Computed values

Li4Ba2CaSi2N6 (space group C2/m) was studied in HSE06, where its calculated least direct gap equals 2.95 eV and its calculated band gap with spin-orbit coupling equals 2.95 eV.
WO3 (space group R3c) was studied in HSE06, where its calculated least direct gap equals 3.53 eV. Measurements on WO3 (P21/c) find a smallest direct gap of 3.5 eV (direct optical gap, photoelectrochemical).
Within HSE06, Al2GeS2 (space group P-3m1) is found to have a calculated least direct gap of 0.92 eV and a calculated band gap with spin-orbit coupling of 0.00 eV.
Lu4Sc4GaAl7O24 (space group I41/a) was studied in HSE06, where its calculated least direct gap equals 6.15 eV, its density equals 5.82 g/cm³ and its energy above competing phases equals 27 meV/atom.
Ca10V6O25 (space group P-6) was studied in HSE06, where its calculated least direct gap equals 3.78 eV.
Within HSE06, Pb2AlPaO6 (space group R3) is found to have a calculated least direct gap of 3.36 eV.
Within HSE06, BaCuN (space group C2/c) is found to have a calculated least direct gap of 0.56 eV.
Within HSE06, MgZnSi2P4 (space group I-4) is found to have a calculated least direct gap of 2.01 eV, a density of 2.80 g/cm³ and an energy above competing phases of 13 meV/atom.